Calculated properties

Q: What does optB86b-vdW on r2SCAN geometries give for gallium diffusion by exchange with a vacancy in hafnium(IV) carbide (HfC) (No. 225) (on C's site, paired with a vacancy of C, rich limits set by the pure elements or spontaneous vacancies, ignoring other compounds) (remark: the same calculation in r2SCAN missed its lab check; diffusion in real samples may be far faster)?
A: The Q with thermal equilibrium vacancies (Hf-rich limit) is 3.22 eV and the Q with thermal equilibrium vacancies (C-rich limit) is 4.64 eV.